Simulation summary

Compound & Space group & System & Theory & Remark & Reduction of the lattice thermal conductivity at 300 K [%] & Added thermal resistivity at 300 K [m K/kW] \\
\hline
GaP (gallium phosphide) & - & Ru-on-Ga substitution, charge state +1, free-carrier scattering neglected, defect concentration 1 × 10²⁰ cm⁻³ & HSE06 (partly with r2SCAN force constants) + T-matrix and Boltzmann transport & the same calculation in r2SCAN missed its lab check on dopants that give free carriers; the defect's scattering is probably a little low; from a small supercell, whose images affect the defect strongly & 26 & 3.1 \\
InAs (indium arsenide) & - & La-on-In substitution, neutral point defects, number density 1·10²⁰ cm⁻³ & HSE06 (partly with r2SCAN force constants) + T-matrix and Boltzmann transport & the same calculation in r2SCAN missed its lab check; from a small supercell, whose images affect the defect strongly & 58 & 51 \\
3C-silicon carbide & #216 & Ca-on-C substitution, charge state +2, off-center Ca, free-carrier scattering neglected, defect concentration 1×10²⁰ cm⁻³ & r2SCAN + T-matrix and Boltzmann transport & this method missed its lab check on dopants that give free carriers; the defect's scattering is probably a little low; may not be converged in the phonon mesh & 62 & 3.3 \\
beta-gallium oxide & #12 & vanadium-on-Ga substitution, octahedrally coordinated Ga site, q = +2, defect density 1e20 cm⁻³, without phonon-carrier scattering, orientation-averaged & HSE06 (partly with r2SCAN force constants) + T-matrix and Boltzmann transport & the same calculation in r2SCAN missed its lab check on dopants that give free carriers; the defect's scattering is probably a little low; the change in the bonds probably reaches beyond the atoms calculated; probably a little high, from the phonon mesh & 21 & 16 \\
Si (silicon) & - & Rh substitutional, neutral charge state, 1 unpaired electron, defect concentration 1 × 10²⁰ cm⁻³ & r2SCAN + T-matrix and Boltzmann transport & this method missed its lab check; leaves out scattering by the defect's spin or reorientation; rough, as its electronic state depends on the k-points & 71 & 15 \\
zinc-blende aluminum phosphide & #216 & Ru-on-Al substitution, charge state +1, free-carrier scattering neglected, defect concentration 1 × 10²⁰ cm⁻³ & r2SCAN + T-matrix and Boltzmann transport & this method missed its lab check on dopants that give free carriers; the defect's scattering is probably a little low & 53 & 11 \\
AlSb (aluminum antimonide) & - & Fe interstitial, 1×10^20 uncharged defects per cm³, each with 2 unpaired electrons & PBEsol (partly with r2SCAN force constants) + T-matrix and Boltzmann transport & the same calculation in r2SCAN missed its lab check; leaves out scattering by the defect's spin or reorientation & 39 & 16 \\
c-boron nitride & - & Cl interstitial, charge state +1, free-carrier scattering neglected, defect concentration 1 × 10²⁰ cm⁻³ & r2SCAN + T-matrix and Boltzmann transport & this method missed its lab check on dopants that give free carriers; the defect's scattering is probably a little low; may not be converged in the phonon mesh; rough, as a distortion around the defect is nearly unstable & 74 & 3.5 \\
ZnSe (zinc selenide) & - & F-on-Se substitution, charge state +1, off-center F, free-carrier scattering neglected, defect concentration 1×10²⁰ cm⁻³ & HSE06 (partly with r2SCAN force constants) + T-matrix and Boltzmann transport & the same calculation in r2SCAN missed its lab check on dopants that give free carriers; the defect's scattering is probably a little low & 49 & 55 \\
ZnTe (zinc telluride) & - & Ge-on-Te substitution, charge state -2, free-carrier scattering neglected, defect concentration 1 × 10²⁰ cm⁻³ & r2SCAN + T-matrix and Boltzmann transport & this method missed its lab check on dopants that give free carriers; the defect's scattering is probably a little low; the change in the bonds probably reaches beyond the atoms calculated & 17 & 11 \\
ZnInGaO4 (indium gallium zinc oxide) & #160 & Pb-on-Ga substitution, ordered cell, q = +1, no phonon-electron scattering, n_def = 1e20 cm⁻³, isotropic average & PBEsol (partly with r2SCAN force constants) + T-matrix and Boltzmann transport & the same calculation in r2SCAN missed its lab check on dopants that give free carriers; the defect's scattering is probably a little low; the real, disordered material conducts heat much less well; probably a little high, from the phonon mesh & 24 & 14 \\
sapphire (alumina) & - & Si interstitial, defects of charge +2 at 1×10²⁰ cm⁻³, no scattering by free electrons or holes, mean over crystal directions & HSE06 (partly with r2SCAN force constants) + T-matrix and Boltzmann transport & the same calculation in r2SCAN missed its lab check on dopants that give free carriers; the defect's scattering is probably a little low & 35 & 14 \\
monoclinic hafnium oxide & - & Fe interstitial, charge state +2, 2 unpaired electrons, free-carrier scattering neglected, defect concentration 1 × 10²⁰ cm⁻³, directionally averaged & PBEsol (partly with r2SCAN force constants) + T-matrix and Boltzmann transport & the same calculation in r2SCAN missed its lab check on dopants that give free carriers; the defect's scattering is probably a little low; leaves out scattering by the defect's spin or reorientation; the host's anharmonic force constants fit less well than usual; sensitive to a small gap between the defect's levels & 17 & 16 \\
zinc-blende GaAs & F-43m & interstitial Cr, charge +1, 5 unpaired electrons, no free-carrier scattering, 1e20 defects/cm³ & PBEsol (partly with r2SCAN force constants) + T-matrix and Boltzmann transport & the same calculation in r2SCAN missed its lab check on dopants that give free carriers; the defect's scattering is probably a little low; leaves out scattering by the defect's spin or reorientation & 40 & 18 \\
zinc-blende Ge0.5Si0.5 & - & Cd-on-Si substitution, ordered host, 1×10²⁰ defects per cm³ in charge state -2, excluding free-carrier scattering & r2SCAN + T-matrix and Boltzmann transport & this method missed its lab check on dopants that give free carriers; the real, disordered material conducts heat much less well & 68 & 17 \\
zinc-blende boron phosphide & #216 & La-on-B substitution, 1E20 defects/cm3, defect charge +1 e, 1 unpaired e⁻, La relaxed away from the ideal site, free-carrier scattering not included & HSE06 (partly with r2SCAN force constants) + T-matrix and Boltzmann transport & the same calculation in r2SCAN missed its lab check on dopants that give free carriers; leaves out scattering by the defect's spin or reorientation; rough, as its electronic state depends on the k-points & 83 & 8.9 \\